At the LAK ΔSCF on r2SCAN geometries level, an O atom (neighbours In at 2.05 Å (which has 5 O), In at 2.09 Å (6 O), In at 2.13 Å (6 O); 2.41 Å from the defect) at interstitial H (charge -1; as H on metal; nearest metals Zn at 1.7 Å, In at 1.9 Å, In at 2.2 Å, In at 2.8 Å and In at 3.2 Å) in amorphous In-Ga-Zn oxide (In:Ga:Zn = 3:1:2) (remark: not checked against measurements; a learned potential made the glass; usually not the lowest form at this charge; without the cell's charged background, about 0.2 eV higher per unit of positive charge) shows an O 1s chemical shift in binding energy, referenced to the average of all O sites in the defect-free film of -0.54 eV. At the transition-state theory with Eckart tunneling on ωB97M-V//ωB97X-D3(BJ) level, the gas-phase ligand exchange CrO2Cl2 + (CH3)2NNH2 → CrO2(CH3N(CH3)NH)Cl + HCl (remark: this method missed its lab check on rates; part of the path wasn't followed, so the barrier may be higher) shows a log₁₀ reaction probability per collision (100 °C, high-pressure limit) of -10.1, a log₁₀ reaction probability per collision (200 °C, high-pressure limit) of -9.4, a log₁₀ reaction probability per collision (300 °C, high-pressure limit) of -8.8 and a log₁₀ reaction probability per collision (400 °C, high-pressure limit) of -8.5. According to rev-vdW-DF2//r2SCAN+rVV10, B2H6 on clean In0.5Ga0.5As(110) (0.69 intact molecules per nm²) (remark: the same calculation in r2SCAN+rVV10 missed its lab check; the alloy is an ordered stand-in) has an energy of adsorption, negative when adsorption is favorable of -0.28 eV. At the transition-state theory with Eckart tunneling on PW6B95-D3(BJ)//ωB97X-D3(BJ) level, the gas-phase abstraction Al(CH3CH(CH3)O)(CH3)2 + NH2 → Al(CH3CH(CH2)O)(CH3)2 + NH3 (remark: overstated, as the saddle lies below the reactants) shows a log₁₀[k_∞(100 °C)/(cm³ molec⁻¹ s⁻¹)] of -9.2, a log₁₀[k_∞(200 °C)/(cm³ molec⁻¹ s⁻¹)] of -9.3, a log₁₀[k_∞(300 °C)/(cm³ molec⁻¹ s⁻¹)] of -9.7 and a log₁₀[k_∞(400 °C)/(cm³ molec⁻¹ s⁻¹)] of -10.3. According to r2SCAN+rVV10, an Al atom (bonded to 3 Cl, and to F of the surface) of intact adsorbed AlCl3 on β-Si3N4(0001) with 6.0 F and 6.0 NH per nm² (coverage 0.67 per nm²) has a bonded Al–Cl distance of 2.10 angstrom, a bond length between adsorbate Al and surface F of 1.88 angstrom and a vertical position with respect to the top non-H surface atom prior to adsorption of 1.9 angstrom. According to LAK on r2SCAN geometries, an O atom (bonded to 3 Ga; 2.89 Å from the defect) at an O vacancy (charge +2; the missing O was bonded to 3 Ga; nearest metals Ga at 2.4 Å, Ga at 2.8 Å, Ga at 2.9 Å, Ga at 3.2 Å and Ga at 3.3 Å) in amorphous oxide with a metal composition of In:Ga:Zn = 1:4:1 (remark: such values missed their lab check; a learned potential made the glass; includes a lasting rearrangement of the glass) has a ¹⁷O quadrupolar coupling constant C_Q of 4.56 MHz. At the r2SCAN+rVV10 level, the reaction Si-O + HCl → Si-Cl + H-O of one molecule with one Si-O bond in BSG oxide with a 4:15 B-to-Si atomic ratio (simulation cell Si30B8O72) (one site selected for a low-lying product, d(Si–O) = 1.63 Å, ∠Si–O–B = 137°, attacked Si with 4 O neighbors, leaving O with 1 B and 1 Si) (remark: not checked against measurements; the glass is a bond-switching model) shows an initial-state energy (molecule next to the bond) referenced to the free gas and the bare glass of 0.61 eV. At the r2SCAN with HSE06 band edges level, Mn on B's site in cubic BAs (F-43m) (in the growth that favours it most, with chemical potentials relative to the elements of -1.03 eV for Mn and -0.24 eV for B) (remark: not checked against measurements) shows a ΔE_f(q = +2) with the Fermi energy at the VBM of 3.55 eV, a ΔE_f(q = +1) with the Fermi energy at the VBM of 2.80 eV, a ΔE_f(q = 0) with the Fermi energy at the VBM of 3.16 eV, a ΔE_f(q = -1) with the Fermi energy at the VBM of 4.12 eV, a ΔE_f(q = -2) with the Fermi energy at the VBM of 6.75 eV and a defect formation energy E^f for a mid-gap Fermi level of 3.16 eV.